compound, symmetry, system, method, remark, ⁷⁵As isotropic hyperfine coupling constant a_iso [MHz], ⁷⁵As dipolar hyperfine coupling A_dip (A∥ = A_iso + 2A_dip) [MHz]
zinc-blende GaAs, F-43m, "Ga on As's site, charge -1, spin 1/2, about C3v symmetry, nucleus: As with 4 Ga at 2.45 Å, 7.96 Å from the atom with the most spin, mean of 3 alike", r²SCAN on HSE06 geometries, the isotropic part lacks core polarization; in a test radical the isotropic part was over 25% off the all-electron value, 6.99, 3.50
4H-SiC, -, "As_{Si}-Oᵢ, 4H polytype, charge 0, spin 1/2, on the quasi-cubic site of Si, about C1 symmetry, nucleus: As with 4 C at 1.89 to 1.92 Å, part of the defect, 3.66 Å from the atom with the most spin", r²SCAN on HSE06 geometries, "this charge is never the stable one; probably depends on the cell's size; rough, as it's sensitive to the k-mesh; the isotropic part lacks core polarization; in a test radical the isotropic part was over 25% off the all-electron value", 111, 1.67
AlN, -, "As_{N}, charge +1, spin 1/2, about C3v symmetry, nucleus: As with 4 Al at 2.27 to 2.47 Å, part of the defect and with the most spin", HSE06, the isotropic part lacks core polarization; in a test radical the isotropic part was over 25% off the all-electron value, -7.57, 205
alpha-Al2O3, R-3c, "As on O's site, charge 0, spin 1/2, about C2 symmetry, nucleus: As with 4 Al at 2.15 to 2.28 Å, part of the defect and with the most spin", DD-PBE0 on HSE06 geometries, the isotropic part lacks core polarization, -2.68, 266
α-quartz SiO₂, P3₂21, "As_{Si}-C_{Si}, charge 0, spin 1/2, about C1 symmetry, nucleus: As with 4 O at 1.73 to 1.90 Å, part of the defect and with the most spin", PBEsol on HSE06 geometries, this charge is never the stable one; the isotropic part lacks core polarization; in a test radical the isotropic part was over 25% off the all-electron value, 3621, 67.2
diamond cubic Si, Fd-3m, "As on Si's site next to interstitial C, charge 0, spin 1/2, about Cs symmetry, nucleus: As with 1 C at 1.90 Å and 2 Si at 2.34 Å, part of the defect, 1.9 Å from the atom with the most spin", PBEsol on HSE06 geometries, sensitive to the k-mesh; the isotropic part lacks core polarization; in a test radical the isotropic part was over 25% off the all-electron value, -8.95, -2.82
m-HfO₂, -, "As_{Hf}, charge -2, spin 1/2, about C1 symmetry, nucleus: As with 2 O at 1.85 to 1.86 Å, part of the defect and with the most spin", DD-PBE0 on HSE06 geometries, this charge is never the stable one; the isotropic part lacks core polarization, -149, 287